Formula  Space group  System  Functional  Calculated electronic band gap [eV]  measured
AgTlGeF$_6$  P312, No. 149  -4.5% biaxial strain parallel to (0001)  HSE  4.85  -
ZnO  -  (10$\bar{1}$0) plane strained biaxially by -2.25%, remaining dimensions unchanged  DD-r2SCANH  3.48  unstrained ZnO (P63mc): band gap 3.44 eV (0 K)
ScHf$_4$Cu  P4/mmm, No. 123  -  vdW-DF2  0.00  -
Ta2Al  Fmmm  on the lattice of Mo2Al  HSE  0.00  unstrained Ta2Al (P42/mnm): band gap 0 eV (metallic, no gap)